Computed values

compound & symmetry & method & highest polar longitudinal frequency [cm-1] \\
\hline
PtSnS$_4$ & P2/m, No. 10 & r2SCAN and r2SCAN+rVV10 & 346 \\
MgMnGa$_2$O$_6$ & R3, No. 146 & r2SCAN+U and HSE06 & 740 \\